First-principles data

Au₅Zn₂Al₂(110) surface (space group C2/m) (8.2 Å thick film) was studied in HSE06, where its calculated band gap E_g equals 0.0 eV.

Within PBEsol, RhPt (space group R3̄m) is found to have a DOS within ~0.2 eV of E_F of 1.624 states/eV per atom and a mean carrier speed at the Fermi energy of 3.928 10⁵ m/s.

Within HSE12s, a substitutional gallium impurity at the magnesium site (Ga_Mg) in Mg₂In₃MnS₈ (space group R3̄m) (1-in-4 replacement) is found to have a DOS within ~0.4 eV of E_F of 0.110 states/eV per atom, a DOS spin polarization near E_F of 98.75 %, a total magnetization of the cell of 9 μB and a largest atomic spin magnetic moment of 4.596 μB.

Within HSE12s, a substitutional germanium impurity at the silicon site (Ge_Si) in Ba₂PtSi (space group Amm2) (1-in-8 replacement) is found to have a DOS within ~0.4 eV of E_F of 0.477 states/eV per atom.

Within BEEF-vdW, Nb3Ag2 (space group Fmmm) is found to have a DOS within ~0.4 eV of E_F of 0.693 states/eV per atom.

Within optB88-vdW, a substitutional platinum impurity at the tantalum site (Pt_Ta) (site 1 of 3) in TaSe₂ (space group P6̄m2) (1-in-16 replacement) (remark: doubtful: it includes the strain energy of another functional's geometry) is found to have an energy of substitution of 1.8 eV.

Within HSEsol, a (010) film of Mn₂Rh₃Ge (≈13-Å-thick layer with the outermost Mn substituted by Re, indices in the ordered crystal's lattice basis) is found to have a DOS within ~0.2 eV of E_F of 0.256 states/eV per atom, a DOS spin polarization near E_F of 19.03 % and a largest atomic spin magnetic moment of 4.207 μB.

ZrPdAg(110) surface (space group I4mm) (9.8 Å thick film) was studied in HSE06 (remark: doubtful: it includes the strain energy of another functional's geometry), where its E_surf equals 1.5 J m-2.

Within r2SCAN+D3(BJ)-ATM, a substitutional magnesium impurity at the silver site (Mg_Ag) (next to 12 Ag) in Ag₃Cu₄ (space group R3̄m) (16.7% Mg doping) is found to have a DOS within ~0.4 eV of E_F of 0.276 states/eV per atom.

Within HISS+SOC, LaAs₂(001) surface (space group P2₁/c) (20.3 Å thick film) is found to have a calculated E_g^dir of 1.058 eV.

Within PET-OMat-S (machine-learned potential), LaAu3 (space group P63/mmc) is found to have a G_VRH of 20.12 GPa, a Young's modulus (Voigt–Reuss–Hill average) of 55.77 GPa, an elastic stiffness constant C11 of 89.70 GPa, an elastic stiffness constant C12 of 68.03 GPa, an elastic stiffness constant C13 of 75.17 GPa and an elastic stiffness constant C33 of 143.4 GPa.

A neutral Mn vacancy (next to 8 Al and 6 Mn) in Mn3FeAl4 (space group P4/mmm) (32-atom cell, from the pure elements) was studied in PET-OMat-S (machine-learned potential) (remark: doubtful: it relaxed to a cell whose proportions differ from the given one's by over 8%), where its ΔE_f equals 1.3 eV.